Calculated properties

Q: What does r2SCAN+rVV10 give for a gain peak (mostly the antisymmetric C-H stretch of CH3 bonded to Si) in the infrared difference spectrum (after less before, reacting groups only, field normal to the surface, 20 cm-1 line width) of the step N-H* + SiMe3(NMe2) → N-SiMe3* + HNMe2 on a-Si3N4 surface (4.3 NH2 nm⁻², 4.3 NH nm⁻²) (cell area 1.2 nm²) (remark: not checked against measurements; one small patch, and a learned potential made the glass; the product may have lower forms)?
A: The infrared intensity gained (per cell, as that of one line of the same height) is 23 km/mol.

Q: What does r2SCAN+rVV10 give for a gain peak (mostly the rock of CH3 bonded to N; the 4th highest in wavenumber of 4 such) in the infrared difference spectrum (after less before, reacting groups only, field normal to the surface, 20 cm-1 line width) of the step SiMe2(NMe2)2 → SiMe2(NMe2)* + NMe2* on adsorbate-free (0001) surface of the α polymorph of Al2O3 (cell area 1.4 nm²) (remark: not checked against measurements; other bonds also changed, which the equation doesn't show; the product may have lower forms)?
A: The infrared intensity gained (per cell, as that of one line of the same height) is 2.5 km/mol.

Task: estimate the r2SCAN+rVV10 result for a gain peak (mostly the Si-O stretch of O bonded to Hf and Si) in the infrared difference spectrum (after less before, reacting groups only, field normal to the surface, 20 cm-1 line width) of the step O-H* + HfCp(NMe2)3 → O-Hf(NMe2)3* + CpH on α-cristobalite SiO2(101) with a single-silanol density of 4.9 nm⁻² (cell area 1.6 nm²) (remark: not checked against measurements; the product may have lower forms).
Answer: infrared intensity gained (per cell, as that of one line of the same height) 300 km/mol

Task: estimate the r2SCAN+rVV10 result for a gain peak (mostly the C-H stretch of CH2 bonded to C and N) in the infrared difference spectrum (after less before, reacting groups only, field normal to the surface, 20 cm-1 line width) of the step Hf(NEtMe)4 → Hf(NEtMe)3* + NEtMe* on bare Si(100), with buckled dimers (p(2×2)) (1.2 nm² cell) (remark: not checked against measurements; the product may have lower forms).
Answer: infrared intensity gained (per cell, as that of one line of the same height) 39 km/mol

Q: What does r2SCAN+rVV10 give for a gain peak (mostly the O-H stretch of hydrogen-bonded OH bonded to Si; the 3rd highest in wavenumber of 3 such) in the infrared difference spectrum (after less before, reacting groups only, field normal to the surface, 20 cm-1 line width) of the step O-H* + HfCl4 → O-HfCl3* + HCl on 4H-SiC(0001) with one Si–OH bond at every outermost Si atom (cell area 1.0 nm²) (remark: not checked against measurements; an idealized termination; the product may have lower forms)?
A: The infrared intensity gained (per cell, as that of one line of the same height) is 220 km/mol.

Task: estimate the r2SCAN+rVV10 result for a gain peak (mostly the symmetric C-H stretch of CH3 bonded to N; the lower in wavenumber of 2 such) in the infrared difference spectrum (after less before, reacting groups only, field normal to the surface, 20 cm-1 line width) of the step Hf(NMe2)4 → Hf(NMe2)3* + NMe2* on (2×2)-O/Ru(0001), 0.25 ML in hcp hollow sites (cell area 1.0 nm²) (remark: not checked against measurements; the product may have lower forms).
Answer: infrared intensity gained (per cell, as that of one line of the same height) 68 km/mol

Q: What does r2SCAN+rVV10 give for a gain peak (mostly the Si-H stretch of SiH2 bonded to C and Si) in the infrared difference spectrum (after less before, reacting groups only, field normal to the surface, 20 cm-1 line width) of the step SiH3CH3(g) → SiH2CH3* + H* (at the two atoms of one dimer (bare Si and bare Si)) on clean 2×1-reconstructed Si0.25Ge0.75(001) surface (cell area 2.5 nm²) (remark: not checked against measurements; the product may have lower forms)?
A: The infrared intensity gained (per cell, as that of one line of the same height) is 24 km/mol.

Q: What does r2SCAN+rVV10 give for a gain peak (mostly the symmetric C-H stretch of CH3 bonded to C) in the infrared difference spectrum (after less before, reacting groups only, field normal to the surface, 20 cm-1 line width) of the step O-H* + AlEt3 → O-AlEt2* + C2H6 on hydroxylated (-111) surface of monoclinic HfO2 with 2.3 terminal OH/nm² and 2.3 bridging OH/nm² (cell area 1.3 nm²) (remark: not checked against measurements; the product may have lower forms)?
A: The infrared intensity gained (per cell, as that of one line of the same height) is 14 km/mol.